First-principles data

the gas-phase dissociation AsCl2(NCO)⁻ → AsCl2 + NCO⁻ / ωB97M-V//ωB97X-D3(BJ) (remark: not checked against measurements) / ΔE$_{diss}$(0 K) 1.60 eV
gas-phase dissociation Rh(MeCp)2⁻ → Rh(MeCp) + MeCp⁻ / ωB97M-V//ωB97X-D3(BJ) (remark: not checked against measurements; a ground state's spin is unsure) / ΔE$_{diss}$(0 K) 2.33 eV
gas-phase dissociation SnCl3(NEt2)⁺ → SnCl2(NEt2) + Cl⁺ / ωB97M-V//ωB97X-D3(BJ) (remark: not checked against measurements; the ion is at best metastable) / ΔE$_{diss}$(0 K) 8.19 eV
the gas-phase dissociation CFI2⁻ → CI2⁻ + F / ωB97M-V//ωB97X-D3(BJ) (remark: not checked against measurements) / ΔE$_{diss}$(0 K) 4.64 eV
gas-phase dissociation TeMe(SMe)⁻ → Te(SMe)⁻ + CH3 / ωB97M-V//ωB97X-D3(BJ) (remark: not checked against measurements) / ΔE$_{diss}$(0 K) 0.80 eV
the gas-phase dissociation GaH3(OMe2)⁻ (in loosely held pieces) → GaH2(OMe2)⁻ (as loosely held pieces) + H / ωB97M-V//ωB97X-D3(BJ) (remark: not checked against measurements; the ion is at best metastable; a dipole-bound anion wouldn't show in this basis) / ΔE$_{diss}$(0 K) 2.44 eV
the gas-phase dissociation Ta(NtBu)H3⁺ (rearranged) → Ta(NtBu)H2⁺ + H / ωB97M-V//ωB97X-D3(BJ) (remark: not checked against measurements) / ΔE$_{diss}$(0 K) 2.39 eV
gas-phase dissociation MoCl4(OtBu)⁻ → MoCl3(OtBu)⁻ + Cl / ωB97M-V//ωB97X-D3(BJ) (remark: not checked against measurements; far from the other functionals) / ΔE$_{diss}$(0 K) 3.51 eV
the gas-phase dissociation ZrF4(AsH3)⁺ (in loosely held pieces) → ZrF4⁺ + AsH3 / ωB97M-V//ωB97X-D3(BJ) (remark: not checked against measurements) / ΔE$_{diss}$(0 K) 4.54 eV
gas-phase dissociation GaCl2(Me-amd)⁻ (rearranged) → GaCl2⁻ + Me-amd, Me-amd: N,N'-dimethylacetamidinato / ωB97M-V//ωB97X-D3(BJ) (remark: not checked against measurements) / ΔE$_{diss}$(0 K) 1.39 eV
gas-phase dissociation SiMe2I⁺ → SiMe2 + I⁺ / ωB97M-V//ωB97X-D3(BJ) (remark: not checked against measurements) / ΔE$_{diss}$(0 K) 5.96 eV
the gas-phase dissociation SnMe2Et⁺ → SnMe2⁺ + C2H5 / ωB97M-V//ωB97X-D3(BJ) (remark: not checked against measurements) / ΔE$_{diss}$(0 K) 2.90 eV